DFT results

According to r2SCAN+rVV10 with HSE06 band edges, Br on S's site in CsCuS4 in P212121 (site 4a at 0.18 0.9 0.1, in the growth that favours it most) has an E_form at the VBM (q = +1) of 0.60 eV, an E_form at the VBM (q = 0) of 1.21 eV and an E_form at the VBM (q = -1) of 2.56 eV. At the r2SCAN level, the (001) surface plane of IrO₄Y in P2₁/c (terminated by O over Y) shows an average surface stress (fxx + fyy)/2 (positive in tension) of 0.9 N/m. At the r2SCAN level, the (112̄0) surface plane of K₆MgO₄ in P6₃mc (terminated by K over KO) (remark: The ionisation energy lies outside the usual range, so it may be wrong) shows an E_surf of 0.35 J m-2. According to HSE06, Li replacing Mg in Cu₂MgSe₃SiTe in Cm has a (0/-1) acceptor level above the valence band of 0.08 eV and a (0/-1) acceptor level below the conduction band of 1.70 eV. At the r2SCAN level, diffusion of interstitial P in indium gallium zinc oxide in P2/m (ordered crystalline, 5+ charge state) (remark: In r2SCAN a form with the displaced host atom further from the guest, or the host further rearranged, lies up to 0.3 eV below the lowest compact form) shows a migration barrier along [0 1 0] of 2.42 eV, an Em in the (0 0 1) plane (upper bound) of 2.59 eV and an upper bound for the barrier height of long-range 3-D migration of 4.98 eV. At the r2SCAN with HSE06 band edges level, Si replacing As in AgAsO₅Sn in C2/c (remark: further charges may be stable) shows a (0/-1) acceptor level above the valence band of 1.13 eV and a (0/-1) acceptor level below the conduction band of 1.16 eV. At the r2SCAN+rVV10 with HSE06 band edges level, a S self-interstitial in beta-potassium bismuth disulfide (remark: further charges may be stable) shows an unpaired electron number in the q = +4 state of 0.00, an unpaired electron number in the q = +3 state of 1, an unpaired electron number in the q = +2 state of 0.00 and an unpaired electron number in the q = 0 state of 0.00. According to HSE06, the (101) surface of Ag2ZnFeF7 in Imma (ending in 2 F over 2 F and AgZn2Fe, from the bulk band edges) has an ionization potential (IP) of 7.68 eV. At the r2SCAN+rVV10 with HSE06 band edges level, an interstitial H atom in chalcopyrite cadmium germanium diarsenide (optimal growth conditions for forming the defect) shows a ΔHf (EF = E_VBM + Eg/2) of 1.38 eV. At the DD-RSH-CAM level, interstitial H in Li5TaO5 in C2/m shows a (+1/-1) transition level above the valence band of 4.63 eV and a (+1/-1) transition level below the conduction band of 2.67 eV. At the r2SCAN with HSE06 band edges level, Mg vacancy in ilmenite-type MgGeO3 in R-3 (remark: further charges may be stable) shows a (-1/-2) double acceptor level above the valence band of 2.30 eV and a (-1/-2) double acceptor level below the conduction band of 3.64 eV. According to r2SCAN+rVV10, the (001) surface plane of CeP₂S₇Tl₂ in P2₁/c (terminated by S over S and Tl) has an E_surf of 0.51 J m-2. At the r2SCAN level, the (111) surface plane of vanadium monoarsenide in Cmcm (terminated by a half layer of V over As) shows a vertical relaxation of surface vanadium (negative towards the centre of the slab) of -1.81 Å. According to r2SCAN+rVV10, BiInS in C2/m has an electron affinity of an isolated layer of 3.39 eV, a monolayer thickness between outermost atomic centers of 3.11 Å, an interlayer d-spacing of the bulk of 5.63 Å and a shortest interlayer contact of 3.75 Å. According to r2SCAN, the (010) surface plane of AlMgNO in Pca2₁ (terminated by MgO over AlN) has a vertical relaxation of surface oxygen (negative towards the centre of the slab) of -0.02 Å and a vertical relaxation of surface magnesium (negative towards the centre of the slab) of -0.14 Å. According to r2SCAN+rVV10, the (110) surface of Na2Te in Fm-3m (ending in Na2Te over Na2Te) has a vertical relaxation of surface tellurium (negative towards the centre of the slab) of -0.04 Å and a vertical relaxation of surface sodium (negative towards the centre of the slab) of -0.11 Å.